First-principles data

[HSE06 on r2SCAN geometries] low-density non-crystalline InGaZnO₄ (mass density 4.75 g/cm³), O atom (bonded to 2 Ga and 1 Zn; 2.82 Å from the defect) at an O vacancy holding one H (charge +1; as H on metal; the missing O was bonded to 2 Ga and 1 Zn; nearest metals Ga at 1.7 Å, Ga at 1.9 Å, Zn at 2.3 Å, Ga at 3.6 Å and In at 3.8 Å) (remark: such values missed their lab check; a learned potential made the glass): quadrupole coupling C_Q of ¹⁷O = 5.74 MHz